Simulation summary

Calculations on hexagonal scandium cobalt germanide ScCo6Ge6 (P6/mmm, no. 191) with DFT (r2SCAN) yield a magnetic moment of 0.0 μB/atom.

Calculations on rhombohedral barium lutetium tin oxide BaLu2SnO6 (R3, no. 146) with hybrid DFT (HSE06) yield a magnetic moment of 0.0 μB/atom.